r²SCAN run on α-Al₂O₃ (R3̄c), hafnium–vacancy complex (Hf_Al–V_O), charge -3 finished: Bader charge of Al (one atom 2.9 Å from the defect's centre) = 2.50 e, Bader charge of O (one atom 3.0 Å from the defect's centre) = -1.70 e, Bader charge of O (one atom 3.1 Å from the defect's centre) = -1.63 e, Bader charge of O (one atom 3.2 Å from the defect's centre) = -1.71 e, Bader charge of O (one atom 3.3 Å from the defect's centre) = -1.67 e, Bader charge of O (mean over 3 atoms 3.5 Å from the defect's centre) = -1.69 e